Computed values

YScCO [P63mc] by PBEsol (remark: doubtful) => static dielectric constant ε0 23
CaCdF4 [I41/amd] by PBEsol => static dielectric constant ε0 9
GePb2Si2C4Sn [P1] by PBEsol (remark: doubtful) => static dielectric constant ε0 21
LaAgOSe [P4/nmm], +1% uniaxial strain along [001] by PBEsol (remark: doubtful) => static dielectric constant ε0 22